{"formula": "Li2VNbO6", "sg": "Amm2, orthorhombic", "case": "at the lattice parameters of Li2TaNbO6", "xc": "HSE06 hybrid DFT", "computed minimum direct energy gap [eV]": 3.755}
{"formula": "Ta2WMoC4", "sg": "Amm2, orthorhombic", "case": "biaxially strained by +3% in the (010) plane, cell otherwise fixed", "xc": "DFT (PBEsol)", "computed E_gap [eV]": 0.00}